Calculated properties

Calculations on the reaction Rh(CH2CHCHCH2)(Cp)* + O* → Rh(cyclo[CCHCHCHCH])(CH2CHCHCH2)* + OH* on Rh(111) precovered with 10.2 O per nm² (lateral cell area: 1.57 nm²) with harmonic transition-state theory on RPBE//rev-vdW-DF2 (remark: an adsorbate's ring lies on the surface, and has nearly left its metal; the barrier may be too high, as the path starts above the reactants' lowest state; may be too fast, as any rise to the separated fragments isn't counted) yield a log10 of the site-normalized forward rate constant in s⁻¹ at unit coverages, 200 °C of 10.4, a log10 of the site-normalized forward rate constant in s⁻¹ at unit coverages, 300 °C of 11.1 and a log10 of the site-normalized forward rate constant in s⁻¹ at unit coverages, 400 °C of 11.5.
Calculations on the reaction Ru(cymene)(chd)* → Ru(cyclo[C(C(CH3)2)CHCHC(CH3)CHCH])(chd)* + H* on Ru(0001) precovered with 5.0 O per nm² (1.59 nm² cell, chd: 1,3-cyclohexadiene, cymene: p-cymene) with harmonic transition-state theory on optB88-vdW//rev-vdW-DF2 (remark: the same calculation in rev-vdW-DF2 missed its lab check on clean surfaces' barriers; may be too fast, as any rise to the separated fragments isn't counted) yield a log10 of the forward rate constant in s⁻¹ at 200 °C of 5.4, a log10 of the forward rate constant in s⁻¹ at 300 °C of 6.7 and a log10 of the forward rate constant in s⁻¹ at 400 °C of 7.6.
Calculations on the reaction Ir(C2H4)(Cp)* → Ir(C2H4)* + (Cp)* on Ir(100) with harmonic transition-state theory on r²SCAN+rVV10//rev-vdW-DF2 (remark: the same calculation in rev-vdW-DF2 missed its lab check on barriers; an adsorbate's ring lies on the surface, and has nearly left its metal) yield a log10 of the forward rate constant in s⁻¹ at 200 °C of 6.0, a log10 of the forward rate constant in s⁻¹ at 300 °C of 7.2 and a log10 of the forward rate constant in s⁻¹ at 400 °C of 8.1.
With harmonic transition-state theory on optB88-vdW//rev-vdW-DF2, we obtain for the surface reaction Al(CH3)3_ads → Al(CH3)2_ads + CH3_ads on Mo(321) with a Br precoverage of 6.3 × 10¹⁴ atoms/cm² (lateral cell area: 1.11 nm²) (remark: the same calculation in rev-vdW-DF2 missed its lab check on clean surfaces' barriers; an adsorbed state may be short-lived; may be too fast, as any rise to the separated fragments isn't counted) a log10 of the forward rate constant in s⁻¹ at 200 °C of 11.1, a log10 of the forward rate constant in s⁻¹ at 300 °C of 11.5 and a log10 of the forward rate constant in s⁻¹ at 400 °C of 11.8.